DFT results

We ran r2SCAN+rVV10 on Y/Ga co-doped Hf₀.₅Zr₀.₅O₂ (3.12/3.12 cat.%, antipolar o-phase, Pbca) with 1.56% of its O sites vacant for charge balance (stress-free, one quasi-random Hf15Zr15YGaO63 cell) and found that its average effective coordination number of Y is 6.9, its mean bond distance of Y to its bonded neighbours is 2.272 angstrom, its average effective coordination number of Hf is 6.8, its mean bond distance of Hf to its bonded neighbours is 2.137 angstrom, its average effective coordination number of Zr is 6.6 and its mean bond distance of Zr to its bonded neighbours is 2.139 angstrom.
We ran r2SCAN on HSE06 geometries on a W substitutional on Si (W_Si) in 4H-SiC (4H polytype, charge 0, spin 1, on the quasi-cubic site of Si, about C3v symmetry, nucleus: W with 4 C at 2.02 to 2.07 Å, part of the defect and with the most spin) and found that its N↑ − N↓ in the atom's Voronoi cell is 1.358 electrons.
When O vacancy with added H near the amorphous HfO₂/amorphous In₃GaZn₂O₈ interface (2.0 Å into the amorphous HfO2 from interface 1) is calculated with HSE06 (remark: one site in one model; one charge is only metastable; the passivant doesn't stay bonded at the defect; its depth differs with its charge; this method missed its lab check), the Et − Ev (+3/+1), a-In₃GaZn₂O₈ is 2.80 eV.
We ran r2SCAN+rVV10//rev-vdW-DF2 on an adlayer of SiCl on Co/Si-terminated CoSi2(110) (1.21 nm² cell) (remark: not checked against measurements) and found that its ΔEf per adsorbate at θ = 0.8 nm⁻² (ref. SiH₄(g), HCl(g), H₂(g)) is -1.98 eV, its ΔEf per adsorbate at θ = 6.6 nm⁻² (ref. SiH₄(g), HCl(g), H₂(g)) is -1.86 eV, its ΔEf per adsorbate at θ = 7.4 nm⁻² (ref. SiH₄(g), HCl(g), H₂(g)) is -1.85 eV and its ΔEf per adsorbate at θ = 9.9 nm⁻² (ref. SiH₄(g), HCl(g), H₂(g)) is -1.64 eV.
We ran r2SCAN+rVV10//rev-vdW-DF2 on the surface step MoO₂Br₂* + Si* ⟶ MoO₂Br* + SiBr* on Mo₃Si(110) terminated by Si (remark: the same calculation in rev-vdW-DF2 missed its lab check; the saddle has no imaginary mode on a rigid slab; the barrier may be too low, as DFT didn't follow the whole path) and found that its Ea relative to separately adsorbed reactants is 0.94 eV.
We ran PBEsol ΔSCF on r2SCAN+rVV10 geometries on a C atom (in a molecule with no bond to the surface; bonded to O and 2 C; one of 2 alike) of intact adsorbed hexafluoroacetylacetone (enol) on non-crystalline SiO₂ carrying 4.1 Si-CH₃ terminations per nm² of surface (coverage 0.69 per nm²) (remark: its lab check passed, but had no case like this; one small patch, and a learned potential made the glass; at best metastable, as a reacted form is lower) and found that its C 1s binding energy (referenced to the vacuum level of the adsorbate-free surface, calibrated to one measured line) is 292.93 eV.
When a Zn atom (bonded to 4 O; 3.49 Å from the defect) at interstitial H (charge -1; as H on metal; nearest metals Zn at 1.8 Å, Ga at 1.8 Å, In at 2.1 Å, In at 2.7 Å and Zn at 3.1 Å) in InGaZnO₄ (amorphous) is calculated with r2SCAN (remark: such values missed their lab check; a learned potential made the glass; usually not the lowest form at this charge), the ⁶⁷Zn NMR quadrupolar coupling parameter C_Q is 21.2 MHz and the quadrupolar asymmetry parameter ηQ is 0.75.
When an O atom (bonded to 1 In, 1 Ga and 1 Zn at 1.83 to 2.18 Å) in amorphous In-Ga-Zn oxide (In:Ga:Zn = 4:2:3) (defect-free, quenched sample 3) is calculated with LAK on r2SCAN geometries (remark: such values missed their lab check; a learned potential made the glass), the C_Q(¹⁷O) is 3.20 MHz.
We ran LDA on a rutile cell of 16 TiO₂ formula units with 2 Ti replaced with Al and 1 O atom removed (lowest arrangement found, (101) film clamped to the lattice of RuO2, space group P1, the ideal rutile cell's axes) (remark: the same calculation in r2SCAN+rVV10 missed its lab check; the rutile cell can't hold a distortion that may lower it; for one orientation of the dopants; the cell is polar, so this may be a frozen ferroelectric's response; r2SCAN+rVV10 missed a lab check of how strain shifts anatase's soft mode; undoped rutile TiO2 comes out much too soft) and found that its soft phonon frequency for polarization along a is 91 1/cm, its frequency of the b-polarised soft phonon is 93 1/cm, its frequency of the soft mode polarized along c is 67 1/cm, its fraction of the a-axis ionic permittivity due to the soft mode is 0.25, its fraction of the b-axis ionic permittivity due to the soft mode is 0.16 and its Δε_soft/ε_ion along c is 0.51.
We ran PBEsol on r2SCAN+rVV10 geometries on a proton bound to O at the 180° domain wall on (100) in polar orthorhombic (Pca21) ZrO2 (with the tetragonal pattern kept and the polar layers in register, charge +1, defect at (0.25, 0.75, 0.25) of the non-polar parent's cell, 3-fold O site, one defect per 51 Å² of wall, wall moving with oxygen staying in its cation tetrahedron) (remark: not checked against measurements; depends on the cell's width) and found that its energy barrier for moving the defect-free domain wall over the same wall area is 0.198 eV.
When ZrPtGe (Pnma) (r2SCAN structure, axes b < a < c) is calculated with PBEsol (remark: its Fermi surface is small, so slight doping could change this greatly), the ρ₀λ product along a (constant mean free path approximation) is 192 ×10⁻¹⁶ Ω m², the product of bulk resistivity and electron mean free path for current along b, with constant mean free path is 114 ×10⁻¹⁶ Ω m², the product of bulk resistivity and electron mean free path for current along c, with constant mean free path is 168 ×10⁻¹⁶ Ω m² and the ratio λ/⟨σ⟩ of mean free path to direction-averaged conductivity (constant λ) is 150 ×10⁻¹⁶ Ω m².
We ran r2SCAN+rVV10 on a free-standing (101) film of 6 cation layers cut from polar orthorhombic (Pca21) ZrO2 (polar axis c, with 1 × (OH⁻ added on the positive face and H⁺ added on the negative face) per 37 Å² cell) (remark: the same calculation in HSE06 missed its lab check; sensitive to the arrangement of H; the k-mesh can miss a band edge) and found that its depth of the bulk valence band maximum below the vacuum level of the positive polar face is 6.26 eV and its bulk-referenced IP on the negative side of the polarization is 6.27 eV.